Simulation summary

crystal, space group, method, result
TiCo5Al4, P4/mmm, r²SCAN, log moment slope with log volume 2.67; hydrostatic bulk modulus 176 GPa
Ni2ZnGa, P4/mmm, r²SCAN, resistivity times mean free path along worst axis 7.29 ×10⁻¹⁶ Ω m²